| formula | system | theory | remark | isotropic ¹¹⁵In HFCC [MHz] | weakest principal hyperfine coupling to the indium-115 nucleus [MHz] | principal value of A(¹¹⁵In) with the second-largest magnitude [MHz] | ¹¹⁵In hyperfine interaction along the principal axis of strongest coupling [MHz] |
|---|---|---|---|---|---|---|---|
| low-density a-InGaZnO₄ model with ρ = 5.24 g·cm⁻³ | In atom (neighbours O at 2.12, 2.12, 2.15, 2.16 and 2.23 Å; nearest metal Zn at 3.19 Å; 3.91 Å from the defect) at an O vacancy with one H 3.8 Å away (charge 0; as H on metal; the missing O was bonded to 1 In and 2 Zn; the metals nearest to the vacant site are Zn at 1.8 Å, In at 1.9 Å, Zn at 2.1 Å, Zn at 2.5 Å and Zn at 3.2 Å) | HSE06 on r2SCAN geometries | not checked against measurements; a learned potential made the glass; this method's Ga and In couplings were 30 to 70% too small in two measured radicals; the isotropic part lacks core polarization; this form is never the stable one in HSE06 | 62.4 | 60.4 | 60.6 | 66.1 |